- TlSe-type TlInS2 (I4/mcm), temperature: 300, bands: hse06, carriers: electrons, doping: 19: AMSET without the carriers' screening of phonons (r2SCAN's bands fitted to HSE06's, with spin-orbit coupling) mobility of electrons at 300 K by AMSET 24 cm²/(V s), mobility of electrons at 300 K by AMSET along the second-best axis 17 cm²/(V s), share of polar phonons in the pure crystal's scattering of electrons at 300 K 99 %, rate at which polar phonons scatter electrons in the pure crystal at 300 K 180.7 per ps, mobility with 10¹⁹ electrons per cm³ at 300 K by AMSET 22 cm²/(V s), conductivity with 10¹⁹ electrons per cm³ at 300 K by AMSET 35 S/cm [experiment: TlInS2 (C2/c): electron mobility = 68 cm²/(V s)]
- tetragonal Tc5Si3 (I4/mcm), spin-orbit: if heavy: r2SCAN logarithmic mean energy of the phonons that couple in r2SCAN, with any correction for spin-orbit coupling 15.8 meV, London penetration depth without defects in r2SCAN, with any correction for spin-orbit coupling 95 nm, coherence length without defects in r2SCAN, with any correction for spin-orbit coupling 13 nm, spread of the superconducting gap over the Fermi surface in r2SCAN, with any correction for spin-orbit coupling 36 %, product of λ and the phonons' mean square energy in r2SCAN, with any correction for spin-orbit coupling 386 meV²
- rhombohedral trifluorophosphine (R-3): HSE06+D3 formation energy -2.43 eV/atom
- NbAl5 (R32): PBEsol bulk modulus 111 GPa
- rhombohedral Cu3ZnGa2 (R3m): r2SCAN bulk modulus 112 GPa
- Ca9Sn3Si4O16I8 (P1): r2SCAN+rVV10 density 4.11 g/cm³, cohesive energy 5.26 eV/atom
- tetragonal magnesium germanium nitride (I-42d), temperature: 300: Boltzmann equation in r2SCAN mean lattice thermal conductivity in r2SCAN at 300 K 67.3 W/(m K), lattice thermal conductivity in its worst direction at 300 K by the Boltzmann equation in r2SCAN 65.56 W/(m K), ratio of the best direction's lattice thermal conductivity to the worst's at 300 K by the Boltzmann equation in r2SCAN 1.08, mean width of the phonons, as a share of their frequency, at 300 K by the Boltzmann equation in r2SCAN 0.37 %, share of the lattice thermal conductivity that is tunnelling between modes at 300 K by the Boltzmann equation in r2SCAN 0.56 %
- orthorhombic CsFe4Te4 (Cmmm), double counting: fixed, bands: r2scan, kelvin: 600: r2SCAN+DMFT at 600 K with a fixed double counting, paramagnetic, with an assumed rate for phonons resistivity at 600 K by DMFT 1009 μΩ cm, paramagnet's Seebeck coefficient at 600 K by DMFT -8 μV/K
- orthorhombic Lu2GaSi (Amm2): r2SCAN formation energy -0.79 eV/atom
- orthorhombic Mg2HgTe3 (Fdd2): r2SCAN shear modulus 14 GPa, Young's modulus 36 GPa
- rhombohedral CaTiTa3V2Co2Ru4Sb7 (R3m): r2SCAN largest atomic moment 1.10 μB, magnetisation 0.00 T, lead of parallel spins over the best other order -22 meV per magnetic atom
- KPrCdZnS4 (P3m1): HSE06 (remark: 4f levels left out) theoretical least direct gap 2.92 eV, theoretical band gap with spin-orbit coupling 2.89 eV
- CdInGaGeN4 (Pc): r2SCANh formation energy -0.24 eV/atom
- tetragonal Y2ZnO2 (I4/mmm): r2SCAN width of the clear window above the lowest plasmon 0.35 eV, width of the hyperbolic range of photon energy 0.90 eV, chroma C* 11, lightness L* 70, redness a* 11, yellowness b* -3
- rhombohedral LiZr2RhIrCuSn2 (R3m): r2SCAN+rVV10 bulk modulus 158 GPa
- orthorhombic ordered Hf0.25Zr1.75O3S (P222_1): r2SCAN shear modulus 91 GPa, Young's modulus 235 GPa
- triclinic Fe2Sb2O(CO2)2F14 (P1), element: O: HSE06, with a core hole and no reference mean O 1s binding energy with a core hole in HSE06 528.70 eV
- TlCu2SbS4 (Ama2), temperature: 300: Boltzmann equation in PET-MAD, on a structure that the potential relaxed and DFT didn't share of the lattice thermal conductivity that is tunnelling between modes at 300 K by the Boltzmann equation in a learned potential 20.43 %, share of the heat-carrying phonons' scattering that is by four-phonon collisions at 300 K by the Boltzmann equation in a learned potential 15.3 %, free path beyond which half of the heat is carried at 300 K by the Boltzmann equation in a learned potential 23.7 nm, lattice thermal conductivity along a at 300 K by the Boltzmann equation in a learned potential 0.76 W/(m K), lattice thermal conductivity along b at 300 K by the Boltzmann equation in a learned potential 0.59 W/(m K), lattice thermal conductivity along c at 300 K by the Boltzmann equation in a learned potential 0.61 W/(m K)
- LiPd2Ag2 (P63/mmc): PBEsol formation energy -0.17 eV/atom
- stannite-type Cu2HgSnTe4, temperature: 300, bands: hse06: derived from Boltzmann transport at a constant relaxation time (r2SCAN's bands fitted to HSE06's, with spin-orbit coupling), and from Boltzmann transport with scattering in proportion to the density of states (r2SCAN's bands fitted to HSE06's, with spin-orbit coupling) Seebeck coefficient without doping at 300 K on which both models agree -176 μV/K
- monoclinic Cu2HfTa2WO11 (C2/c), temperature: 300: r2SCAN+U lattice thermal conductivity along c at 300 K by the Boltzmann equation in r2SCAN+U 2.93 W/(m K)
- high-pressure cubic palladium(II) fluoride: r2SCAN with the gap of HSE06, with independent particles film's extinction coefficient k at 193 nm 0.08, film's refractive index n at 193 nm 1.84
- trigonal Sc2SbBr2 (P-3m1), wavelength: 555, thickness: 200: PBEsol, from the optical spectrum plasma energy of the free electrons 2.90 eV
- BaSr7Ga4Nb4O24 (P-43m): PBE0 theoretical band gap with spin-orbit coupling 5.67 eV, density 6.02 g/cm³, energy above competing phases 5 meV/atom
- cubic Nd3Sc2Ga3O12 (Ia-3d): r2SCAN change of the mean refractive index with pressure 0.10 10⁻³ per GPa, largest stress-optic coefficient 3.72 per TPa, largest acousto-optic figure of merit for longitudinal sound 0.27 10⁻¹⁵ s³/kg, largest Brillouin figure n⁷p²/ρv 15.4 10⁻⁹ m² s/kg
- cubic Ba4Pt3Ge20 (Pm-3n), element: Ba: a learned potential, harmonic, on a structure that the potential relaxed and DFT didn't lowest optical phonon at Γ (negative if imaginary) by a learned potential -17 cm⁻¹, highest phonon at Γ without the LO shift by a learned potential 256 cm⁻¹, lowest phonon among the waves that double the cell (negative if imaginary) by a learned potential -9 cm⁻¹, most imaginary phonon (negative, or 0 if there is none) by a learned potential -17 cm⁻¹, top of the phonon spectrum by a learned potential 257 cm⁻¹
- trigonal Hf3As2Se9 (P31m), carriers: electrons: HSE06 electron mass in HSE06, in the lightest direction 0.34 mₑ, electron mass in HSE06, in the heaviest direction 33.3 mₑ, assured density-of-states mass of the electrons in HSE06 3.04 mₑ, complexity factor of the electrons in HSE06 14.6, assured complexity factor of the electrons in HSE06 14.6, least vertical distance from the electrons' band to the next, near its edge, in HSE06 0.34 eV
- rhombohedral Pb4HfS6 (R-3c): HSE06 theoretical band gap 1.53 eV
- cubic TaRhGe (F-43m): r2SCAN+rVV10 formation energy -0.61 eV/atom
- FeCoP2 (Pmn21), double counting: fixed, bands: r2scan, kelvin: 600, wavelength: 5000: r2SCAN+DMFT at 600 K with no U on the anions and a fixed double counting paramagnet's gap in DMFT's optics 0.0 eV, reflectance at 5000 nm by DMFT 89 %, absorption coefficient at 5000 nm by DMFT 25.0 per μm, weight of the conductivity under 0.5 eV by DMFT, as a share of the bands' 90 %, solar absorptance of a flat surface by DMFT 52 %, daylight transmittance of a metal's 10 nm film by DMFT 28 %
- rhombohedral sodium yttrium oxide (R-3m): r2SCAN+rVV10 formation energy -3.09 eV/atom
- V2C (P-3m1), (01-12) surface: r2SCAN surface energy 2.90 J/m2